First-principles data

## FKRaSe in P4/nmm
HSE06 hybrid DFT results
calculated band gap: 3.05 eV